Computed values

We ran r2SCAN on ZrHf₃O₈ in P4̄2m, tetragonal ((001)-plane biaxial strain: -0.75%) (remark: doubtful) and found that its hole effective mass m_h* harmonically averaged over directions is 1.300 m_0.